Computed values

polar orthorhombic (Pca21) HfO2 with Sr on 3.12% of the cation sites, compensating vacancies on 1.56% of the O sites and uncompensated vacancies on 1.56% of the O sites, stress-free, one quasi-random Hf31SrO62 cell, uniform polarization reversal with oxygen crossing the cation planes, through Pbcm; PBEsol (remark: the same calculation in r2SCAN+rVV10 missed its lab check; real films switch at far lower fields); forward-switching intrinsic Ec, from the steepest gradient of the energy–polarization path: 18.6 MV/cm; theoretical intrinsic coercivity from the steepest slope of the polarization-reversal path, backward: 18.7 MV/cm